Computed values

PdIrSr4(0 0 1) surface [C2/c] (12.8 Å slab) was studied in DFT (PBEsol), where its WF equals 2.5 eV.